Calculated properties

1T-MoS2 [P-3m1], at 2 GPa / r2SCAN / density of states within about 0.2 eV of the Fermi level: 0.412 states/eV per atom / mean Fermi velocity: 4.055 10⁵ m/s
CuCo5P [P4/mmm, tetragonal] / HSE06 / computed band gap: 0.00 eV